{"compound": "interstitial Ag in 42% H a-SiC:H", "system": "charge state +1, averaged over cells", "method": "RPA on r2SCAN's orbitals", "remark": "not checked against measurements; the glass is a bond-switching model; from 1 of 3 cells", "change from r2SCAN in the barrier to migrate 10 Å from its lowest site [eV]": -0.06}